r2SCAN molecular dynamics gives the recoil ejection of Mo from the surface of initially bare Mo(100), then modified (added S: 2.5 per nm²) (kick along the outward normal to the Mo atom, which has 9 Mo-Mo and 1 Mo-S bonds to the surface and lies 0.98 Å below the highest atom, 0.79 nm² cell at 0 K, one trajectory after a recoil of 7.046 eV) a pull-back force on Mo at 162.98 fs of 0.47 eV/Å, a pull-back force on Mo at 209.69 fs of 0.26 eV/Å and a pull-back force on Mo at 260.65 fs of 0.21 eV/Å.